DFT results

We ran HSE06 on O_N-Ti_Al in wurtzite AlN [#186] (charge 0, spin 1, about Cs symmetry, nucleus: Al with 4 N at 1.85 to 1.90 Å, 3.19 Å from the atom with the most spin) and found that its quadrupole coupling eQVzz/h of ²⁷Al is -4.03 MHz, its field-gradient asymmetry η is 0.27, its net spin on the atom (in its Voronoi cell) is 0.013 electrons, its net s spin on the atom (in its PAW sphere) is 0.001 electrons, its net p spin on the atom (in its PAW sphere) is 0.002 electrons and its net d spin on the atom (in its PAW sphere) is 0.002 electrons.